r2SCAN+rVV10 predicts that a-Te53S38Ga9 (remark: a learned potential made the glass) has a dens. of 4.689 g/cm³, a Young's modulus (Y) of 21.6 GPa, an average CN of 2.37, an average bond length d_avg of 2.528 Å and a formation energy relative to the pure elements of -0.0550 eV atom⁻¹.
r2SCAN+rVV10 predicts that a-TiO2-ZrO2-HfO2 (45 mol% ZrO2 and 5 mol% HfO2, balance TiO2) (remark: a learned potential made the glass) has a dens. of 4.976 g/cm³, a Young's modulus (Y) of 139 GPa, a ⟨CN_cation⟩ of 6.15, an average bond length d_avg of 2.047 Å and a formation energy relative to the pure elements of -3.49 eV atom⁻¹.
r2SCAN+rVV10 gives a-Se45Sb29Te15Ge11 (remark: a learned potential made the glass) a dens. of 5.139 g/cm³, a Young's modulus (Y) of 18.7 GPa, an average CN of 2.62, an average bond length d_avg of 2.628 Å and a formation energy relative to the pure elements of -0.138 eV atom⁻¹.
r2SCAN gives Co0.8P0.2 amorphous alloy (remark: a learned potential made the glass) a dens. of 8.122 g/cm³, an average CN of 12.1, an average bond length d_avg of 2.484 Å and a formation energy relative to the pure elements of -0.0968 eV atom⁻¹.
r2SCAN+rVV10 gives amorphous Ta50Bi25Nb25 oxide (remark: a learned potential made the glass) a dens. of 7.051 g/cm³, a Young's modulus (Y) of 73.1 GPa, a ⟨CN_cation⟩ of 5.76, an average bond length d_avg of 2.059 Å and a formation energy relative to the pure elements of -2.67 eV atom⁻¹.
r2SCAN+rVV10 predicts that Si$_{22.5}$Al$_{11.7}$Zr$_{4.7}$O$_{39.8}$N$_{21.4}$ glass (remark: a learned potential made the glass) has a dens. of 3.238 g/cm³, a Young's modulus (Y) of 147 GPa, a ⟨CN_cation⟩ of 4.36, an average bond length d_avg of 1.809 Å and a formation energy relative to the pure elements of -2.38 eV atom⁻¹.
r2SCAN+rVV10 predicts that a-Ge0.5Sb0.2S0.3 (remark: a learned potential made the glass) has a dens. of 4.652 g/cm³, a Young's modulus (Y) of 44.9 GPa, an average CN of 3.25, an average bond length d_avg of 2.499 Å and a formation energy relative to the pure elements of -0.0211 eV atom⁻¹.
r2SCAN+rVV10 predicts that a-As40Te33Se27 (remark: a learned potential made the glass) has a dens. of 4.987 g/cm³, a Young's modulus (Y) of 17.0 GPa, an average CN of 2.42, an average bond length d_avg of 2.554 Å and a formation energy relative to the pure elements of 0.0504 eV atom⁻¹.
r2SCAN+rVV10 predicts that a-Nb2O5-ZrO2 (33.3 mol% Nb2O5, balance ZrO2) (remark: a learned potential made the glass) has a dens. of 4.972 g/cm³, a Young's modulus (Y) of 102 GPa, a ⟨CN_cation⟩ of 6.20, an average bond length d_avg of 2.066 Å and a formation energy relative to the pure elements of -3.22 eV atom⁻¹.
r2SCAN+rVV10 gives amorphous Sb20Ge14Se50S16 (remark: a learned potential made the glass) a dens. of 4.416 g/cm³, a Young's modulus (Y) of 16.6 GPa, an average CN of 2.52, an average bond length d_avg of 2.466 Å and a formation energy relative to the pure elements of -0.191 eV atom⁻¹.
r2SCAN+rVV10 gives a-ZnO-WO3-HfO2 (20 mol% WO3 and 12 mol% HfO2, balance ZnO) (remark: a learned potential made the glass) a dens. of 6.570 g/cm³, a Young's modulus (Y) of 84.2 GPa, a ⟨CN_cation⟩ of 4.73, an average bond length d_avg of 1.976 Å and a formation energy relative to the pure elements of -2.10 eV atom⁻¹.
r2SCAN gives Au40Ni35P25 amorphous alloy (remark: a learned potential made the glass) a dens. of 11.90 g/cm³, an average CN of 10.1, an average bond length d_avg of 2.626 Å and a formation energy relative to the pure elements of -0.139 eV atom⁻¹.
r2SCAN gives a-W51B40Si9 (remark: a learned potential made the glass) a dens. of 14.07 g/cm³, an average CN of 10.8, an average bond length d_avg of 2.543 Å and a formation energy relative to the pure elements of 0.0544 eV atom⁻¹.
r2SCAN+rVV10 predicts that a-Te63Sb23As7Ge7 (remark: a learned potential made the glass) has a dens. of 5.752 g/cm³, a Young's modulus (Y) of 21.7 GPa, an average CN of 2.63, an average bond length d_avg of 2.818 Å and a formation energy relative to the pure elements of 0.0336 eV atom⁻¹.
r2SCAN gives a-Mo55B40Si5 (remark: a learned potential made the glass) a dens. of 8.238 g/cm³, an average CN of 11.1, an average bond length d_avg of 2.548 Å and a formation energy relative to the pure elements of -0.110 eV atom⁻¹.
r2SCAN+rVV10 predicts that amorphous Si36Ge14S50 (remark: a learned potential made the glass) has a dens. of 2.388 g/cm³, a Young's modulus (Y) of 28.5 GPa, an average CN of 2.95, an average bond length d_avg of 2.244 Å and a formation energy relative to the pure elements of -0.357 eV atom⁻¹.
r2SCAN+rVV10 gives a-Sn0.1Ge0.5Sb0.1Te0.3 (remark: a learned potential made the glass) a dens. of 5.683 g/cm³, a Young's modulus (Y) of 43.0 GPa, an average CN of 3.40, an average bond length d_avg of 2.685 Å and a formation energy relative to the pure elements of 0.0685 eV atom⁻¹.
r2SCAN+rVV10 predicts that a-Se45Te44Ge11 (remark: a learned potential made the glass) has a dens. of 5.010 g/cm³, a Young's modulus (Y) of 17.2 GPa, an average CN of 2.31, an average bond length d_avg of 2.564 Å and a formation energy relative to the pure elements of 0.000519 eV atom⁻¹.
r2SCAN+rVV10 predicts that a-Se72Ag15Te13 (remark: a learned potential made the glass) has a dens. of 5.400 g/cm³, a Young's modulus (Y) of 22.0 GPa, an average CN of 2.92, an average bond length d_avg of 2.590 Å and a formation energy relative to the pure elements of 0.0738 eV atom⁻¹.
r2SCAN+rVV10 gives a-ZnO-GeO2-In2O3 (30.9 mol% GeO2 and 3.1 mol% In2O3, balance ZnO) (remark: a learned potential made the glass) a dens. of 5.428 g/cm³, a Young's modulus (Y) of 90.9 GPa, a ⟨CN_cation⟩ of 4.50, an average bond length d_avg of 1.948 Å and a formation energy relative to the pure elements of -1.67 eV atom⁻¹.
r2SCAN predicts that Co65Fe23B6Zr6 amorphous alloy (remark: a learned potential made the glass) has a dens. of 8.235 g/cm³, an average CN of 12.4, an average bond length d_avg of 2.545 Å and a formation energy relative to the pure elements of 0.0185 eV atom⁻¹.
r2SCAN+rVV10 predicts that amorphous As50Sb16Te34 (remark: a learned potential made the glass) has a dens. of 5.456 g/cm³, a Young's modulus (Y) of 23.1 GPa, an average CN of 2.71, an average bond length d_avg of 2.659 Å and a formation energy relative to the pure elements of 0.0929 eV atom⁻¹.
r2SCAN+rVV10 gives a-SiO2-B2O3-Al2O3-ZrO2 (14.2 mol% ZrO2, 11.2 mol% B2O3 and 7.1 mol% Al2O3, balance SiO2) (remark: a learned potential made the glass) a dens. of 2.599 g/cm³, a Young's modulus (Y) of 64.7 GPa, a ⟨CN_cation⟩ of 3.99, an average bond length d_avg of 1.670 Å and a formation energy relative to the pure elements of -2.97 eV atom⁻¹.
r2SCAN+rVV10 predicts that a-Si0.91Sr0.09O0.59N0.88 (remark: a learned potential made the glass) has a dens. of 2.947 g/cm³, a Young's modulus (Y) of 147 GPa, a ⟨CN_cation⟩ of 4.23, an average bond length d_avg of 1.844 Å and a formation energy relative to the pure elements of -1.78 eV atom⁻¹.
r2SCAN+rVV10 gives amorphous Sb33Ge7S50Se10 (remark: a learned potential made the glass) a dens. of 4.023 g/cm³, a Young's modulus (Y) of 20.2 GPa, an average CN of 2.53, an average bond length d_avg of 2.471 Å and a formation energy relative to the pure elements of -0.214 eV atom⁻¹.
r2SCAN+rVV10 gives a-Se40Sb36Ge24 (remark: a learned potential made the glass) a dens. of 5.273 g/cm³, a Young's modulus (Y) of 27.7 GPa, an average CN of 2.89, an average bond length d_avg of 2.620 Å and a formation energy relative to the pure elements of -0.0658 eV atom⁻¹.
r2SCAN+rVV10 predicts that amorphous Si69La18Zr13 oxynitride with 58% N (remark: a learned potential made the glass) has a dens. of 4.017 g/cm³, a Young's modulus (Y) of 121 GPa, a ⟨CN_cation⟩ of 4.76, an average bond length d_avg of 2.009 Å and a formation energy relative to the pure elements of -2.06 eV atom⁻¹.
r2SCAN+rVV10 gives a-PbO-Bi2O3-BaO (23.5 mol% BaO and 17.6 mol% Bi2O3, balance PbO) (remark: a learned potential made the glass) a dens. of 7.598 g/cm³, a Young's modulus (Y) of 30.8 GPa, a ⟨CN_cation⟩ of 4.31, an average bond length d_avg of 2.385 Å and a formation energy relative to the pure elements of -1.54 eV atom⁻¹.
r2SCAN+rVV10 predicts that a-Si0.2Te0.5S0.3 (remark: a learned potential made the glass) has a dens. of 3.983 g/cm³, a Young's modulus (Y) of 15.7 GPa, an average CN of 2.48, an average bond length d_avg of 2.440 Å and a formation energy relative to the pure elements of -0.235 eV atom⁻¹.
r2SCAN+rVV10 gives a-La2O3-TiO2-Lu2O3 (37.8 mol% La2O3 and 10.4 mol% Lu2O3, balance TiO2) (remark: a learned potential made the glass) a dens. of 5.952 g/cm³, a Young's modulus (Y) of 99.4 GPa, a ⟨CN_cation⟩ of 6.36, an average bond length d_avg of 2.296 Å and a formation energy relative to the pure elements of -3.65 eV atom⁻¹.
r2SCAN+rVV10 gives a-SiO2-B2O3-ZnO (27.3 mol% ZnO and 13.6 mol% B2O3, balance SiO2) (remark: a learned potential made the glass) a dens. of 2.622 g/cm³, a Young's modulus (Y) of 47.9 GPa, a ⟨CN_cation⟩ of 3.73, an average bond length d_avg of 1.655 Å and a formation energy relative to the pure elements of -2.59 eV atom⁻¹.
r2SCAN+rVV10 predicts that a-In0.53Sn0.47O1.735 (remark: a learned potential made the glass) has a dens. of 6.711 g/cm³, a Young's modulus (Y) of 114 GPa, a ⟨CN_cation⟩ of 5.77, an average bond length d_avg of 2.117 Å and a formation energy relative to the pure elements of -1.77 eV atom⁻¹.